Computed values

Task: estimate the r2SCAN+rVV10 result for a monoclinic Ti8Se3 (20-1)/hexagonal NbN (10-10) stack.
Answer: W_sep 4.15 J m-2, shortest interatomic distance across the interface 1.88 angstrom and interfacial contact potential -1.85 eV

Task: estimate the r2SCAN+rVV10 result for R-3 MnTiO3(0001) on P6322 BaAl2O4(0001).
Answer: W_sep 2.36 J m-2, shortest interatomic distance across the interface 2.12 angstrom and interfacial dipole -0.138 eV

Q: What does r2SCAN+rVV10 give for a tetragonal SnO2 (100)/cubic GaAs (110) stack?
A: The W_sep is 1.00 J m-2, the shortest interatomic distance across the interface is 1.86 angstrom and the interfacial dipole is 0.780 eV.

Task: estimate the r2SCAN+rVV10 result for a rhombohedral MgTiO3 (10-14)/C-type Lu2O3 (110) stack.
Answer: W_sep 1.67 J m-2, shortest interatomic distance across the interface 1.87 angstrom and interfacial dipole 1.52 eV

Q: What does r2SCAN+rVV10 give for a cubic LiCl (100)/tetragonal AgGaS2 (103) stack?
A: The W_sep is 0.209 J m-2, the shortest interatomic distance across the interface is 2.61 angstrom and the interfacial dipole is -0.435 eV.

Task: estimate the r2SCAN+rVV10 result for P63/mmc Ti(10-11) on I-42d ZnSiAs2(100) (remark: this method failed a lab check: work of separation).
Answer: W_sep 2.82 J m-2

Task: estimate the r2SCAN+rVV10 result for the Sr-ended SrHfO3 (010) (orthorhombic perovskite type)/Ta (110) interface (remark: this method failed a lab check: a work of adhesion's change between two substrates).
Answer: W_sep 1.38 J m-2, adhesion work (no more than twice the surface energy of the metal) 1.38 J m-2 and Young contact angle θ_Y 121 °

Q: What does r2SCAN+rVV10 give for a delafossite PtCoO2 (0001)/tetragonal SnF4 (001) stack (remark: this method failed a lab check: work of separation)?
A: The W_sep is 1.35 J m-2.

Task: estimate the r2SCAN+rVV10 result for P42/nmc ZrO2(100) on Ama2 Sr2SnS4(100).
Answer: W_sep 0.906 J m-2, shortest interatomic distance across the interface 2.43 angstrom and interfacial dipole 0.533 eV

Q: What does r2SCAN+rVV10 give for a rhombohedral YOF (0001)/orthorhombic YCuS2 (001) stack?
A: The W_sep is 0.376 J m-2, the shortest interatomic distance across the interface is 2.04 angstrom and the interfacial dipole is -0.124 eV.

Task: estimate the r2SCAN+rVV10 result for a cubic SrCl2 (111)/corundum-type Mg4Nb2O9 (0001) stack.
Answer: W_sep 0.898 J m-2, shortest interatomic distance across the interface 2.29 angstrom and interfacial dipole 2.67 eV

Q: What does r2SCAN+rVV10 give for an anti-ThCr2Si2-type Gd2BiO2 (101)/triclinic In4Sn3O12 (001) stack (remark: this method failed a lab check: work of separation)?
A: The W_sep is 1.83 J m-2.

Task: estimate the r2SCAN+rVV10 result for a cubic KCl (100)/tetragonal Rb2CaH4 (001) stack.
Answer: W_sep 0.393 J m-2, shortest interatomic distance across the interface 2.87 angstrom and interfacial dipole 0.685 eV

Q: What does r2SCAN+rVV10 give for a tetragonal AlGaAs2 (112) [zincblende (110)]/cubic MgAl2O4 (110) stack?
A: The W_sep is 1.40 J m-2, the shortest interatomic distance across the interface is 1.80 angstrom and the interfacial dipole is 1.39 eV.

Task: estimate the r2SCAN+rVV10 result for a fcc Cu (100)/palmierite-type Sr3V2O8 (01-15) stack (remark: this method failed a lab check: work of separation).
Answer: W_sep 0.964 J m-2

Q: What does r2SCAN+rVV10 give for a cubic TmAu (100)/orthorhombic TiSi (210) stack?
A: The W_sep is 2.54 J m-2, the shortest interatomic distance across the interface is 2.71 angstrom and the interfacial contact potential is -0.781 eV.

Task: estimate the r2SCAN+rVV10 result for a hexagonal Ti (0001)/hexagonal BN (0001) stack (remark: this method failed a lab check: work of separation).
Answer: W_sep 1.01 J m-2

Q: What does r2SCAN+rVV10 give for a hexagonal Zr (10-10)/CsCl-type YAg (110) stack, lattice match 2?
A: The W_sep is 2.58 J m-2, the shortest interatomic distance across the interface is 2.77 angstrom and the interfacial contact potential is 0.305 eV.

Task: estimate the r2SCAN+rVV10 result for a hexagonal ZnO (11-20)/CrVO4-type InVO4 (011) stack.
Answer: W_sep 0.964 J m-2, shortest interatomic distance across the interface 2.00 angstrom and interfacial dipole -0.752 eV

Task: estimate the r2SCAN+rVV10 result for a tetragonal BiOBr (001)/tetragonal Ga2AsP (001) [zincblende (100)] stack.
Answer: W_sep 0.388 J m-2, shortest interatomic distance across the interface 3.05 angstrom and interfacial dipole -0.382 eV

Task: estimate the r2SCAN+rVV10 result for an orthorhombic Ni3B (010)/B3 BeTe (110) stack (remark: this method failed a lab check: work of separation).
Answer: W_sep 2.28 J m-2

Q: What does r2SCAN+rVV10 give for an orthorhombic MgGeN2 (010)/4H SiC (11-20) stack?
A: The W_sep is 4.52 J m-2, the shortest interatomic distance across the interface is 1.74 angstrom and the interfacial dipole is -1.87 eV.

Q: What does r2SCAN+rVV10 give for a cubic NaCl (100)/monoclinic Pb2O3 (10-1) stack, lattice match 2?
A: The W_sep is 0.375 J m-2, the shortest interatomic distance across the interface is 2.28 angstrom and the interfacial dipole is -0.575 eV.

Q: What does r2SCAN+rVV10 give for Fm-3m NaBr(100) on Pbam PbZrO3(001)?
A: The W_sep is 0.945 J m-2, the shortest interatomic distance across the interface is 2.51 angstrom and the interfacial dipole is 0.978 eV.